First-principles data

Calculations on rhombohedral Cs₄MgBi₂ (space group R3̄m) with DFT (r2SCAN) yield an incompressibility of 9 GPa.
With DFT (r2SCAN), we obtain for orthorhombic AlSbO₄ (space group Cmmm) (temperature: 300) a lattice contribution to the thermal conductivity at 300 K, maximized over direction (Boltzmann equation, r2SCAN functional) of 58.41 W/m·K, a direction-averaged phonon thermal conductivity of the isotopically pure crystal at 300 K from the Boltzmann transport equation with r2SCAN of 44.40 W/m·K, a four-phonon contribution to the total scattering rate of heat-carrying phonons at 300 K (BTE, r2SCAN) of 2.5 %, a phonon mean free path at 50% cumulative lattice thermal conductivity at 300 K (BTE, r2SCAN) of 72.6 nm, a κL along a at 300 K (BTE, r2SCAN) of 27.70 W/m·K and a lattice thermal cond. κ_latt ∥ b (T = 300 K, r2SCAN, Boltzmann eq.) of 45.67 W/m·K.
With r2SCAN+rVV10, we obtain for cubic LiSb₂ (space group Fm3̄m) an E_form of -0.19 eV/atom.
With DFT (r2SCAN), we obtain for tetragonal BeCP₂ (space group I4̄2d) an ε∞ (r2SCAN) of 9.80.